DFT results

rev-vdW-DF2 run on low-cristobalite SiO2(101) (single-silanol coverage: 4.9 nm⁻²), band of the C-C stretch of CH3 bonded to C (one mode per cell) at the reacting site after the step O-SiMe3* + ZnEt2 → O-ZnEt* + SiMe3Et (earlier: SiMe3(NMe2) binds at O-H and loses NMe2 as HNMe2), computational cell 1.6 nm² in area (remark: such values missed their lab check in r2SCAN+rVV10; the product may have lower forms) finished: harmonic wavenumber = 993 cm-1